Calculated properties

Q: What does r2SCAN+rVV10//rev-vdW-DF2 give for TaHBr4* → TaBr4* + H* on the Al-terminated Al3Ta(110) surface (remark: this method puts whole depositions too far uphill)?
A: The reaction energy with each species adsorbed separately is 0.04 eV.

Q: What does rev-vdW-DF2 give for W(CH3C(CH2)(CH3)N)((CH3)3CN) adsorbed on Si-terminated tetragonal WSi2(112)?
A: The net adsorbate charge (Bader partitioning of the electron density) is -1.06 e, the ΔWF on adsorption, 1.66 nm² per adsorbate is -0.66 eV and the largest harmonic frequency of the adsorbed species is 3038 1/cm.

Task: estimate the r2SCAN with half a core hole result for an O atom (neighbours Ga at 1.84 Å (which has 4 O), Ga at 1.85 Å (5 O), Zn at 2.04 Å (4 O)) in melt-quenched amorphous InGaZnO4 (quench rate 3 K/ps) (defect-free, quenched sample 4, 1 eV broadening, energy scale calibrated to ZnO's measured peak) (remark: not checked against measurements; a learned potential made the glass).
Answer: height of the only peak in the O K-edge absorption cross-section 1.70 Mb

Q: What does r2SCAN give for Sr-doped tetragonal (P42/nmc) HfO2 with Sr on 6.25% of cation sites and compensating vacancies on 3.12% of O sites (clamped to the polar phase's (001) plane at 0% biaxial strain, in its own lowest orientation, one quasi-random Hf30Sr2O62 cell) (remark: not checked against measurements; the tetragonal cell is distorted, and is tetragonal only on average)?
A: The average high-frequency dielectric constant ε∞ is 4.60.